CsKSb2O4 (space group C2) was studied in DFT (r2SCAN), where its m_e* along b equals 0.83 m₀, its effective mass of electrons at an angle of 3° to the crystallographic c axis equals 0.84 m₀ and its m_e* at 3° from the (100) plane normal equals 1.3 m₀.
K2PbCr2O8 (space group R-3m) was studied in DFT (r2SCAN), where its number of 3d electrons per chromium atom in filled states equals 3.9, its occupied Cr 3d band center relative to the valence band maximum equals -3.64 eV, its number of 2p electrons per oxygen atom in filled states equals 4.7 and its occupied O 2p band center relative to the valence band maximum equals -2.06 eV.